| Crystal | System | Method | Remark | Segregation energy relative to a substitutional site in bulk Al (negative = favorable segregation) [eV] |
|---|---|---|---|---|
| Ti segregant at the Σ11 (113)[1-10] STGB in fcc Al | substituting on the most compressed Al site, one solute atom per 0.93 nm² | r2SCAN | this method missed its lab check; may depend on the cell's size | -0.08 |